DFT results

Zn4Te3S (Pmc21), (210) surface
functional: DFT-r2SCAN
surface energy: 0.29 J/m2